rhombohedral Sc$_{2}$SnSb (R-3m)
functional: r2SCAN
ratio of the density of states at the Fermi level to its mean on the emptier side: 1
mean density of states on the emptier side: 0.45 per eV per atom